Calculated properties

Within PET-OMat-S (machine-learned potential), Ru4Rh3 (I4/mmm) is found to have a V/N of 13.9 A^3/atom. Within LDA, CsLiO2 (C2/c) is found to have an effective mass of electrons of 1.00 m_0. Within TASK, In2Al3PAs4 (Imm2) is found to have an effective mass of electrons of 0.18 m_0. Within r2SCAN, CsKOsO4 (I-4) is found to have an effective mass of electrons of 3.71 m_0. Within PBEsol, In4N3P (R3m) is found to have a density of electronic states g(E) within roughly 0.2 eV on either side of the Fermi level of 0.096 states/eV per atom. 2H β-GaSe (-0.5% strain applied along the [0001] axis) was studied in B3LYP, where its absorption edge at α = 10 μm⁻¹ equals 3.831 eV, its power reflection coefficient at 589 nm equals 22.22 %, its real part of the complex refractive index at 589 nm equals 2.783, its Im(ñ) at 589 nm equals 0.002, its real part of the complex refractive index at 193 nm equals 2.027 and its Im(ñ) at 193 nm equals 2.166. Experimentally, unstrained GaSe (phase not stated) has a refractive index of 2.75 (single crystal, at 1547 nm). Within LDA, PtAgCu2 (P2/m) is found to have a ΔEf of 0.03 eV atom⁻¹. Pb3Zn3SeTe5 (Cm) was studied in PBEsol (remark: doubtful: the gap is so narrow that the bands may be inverted), where its hole effective mass (harmonic mean over directions) equals 0.327 m_0.